β-SiC, (110)-oriented surface, 20.0 Å thick hydrogen-passivated film
functional: AM05
electron affinity: 3.54 eV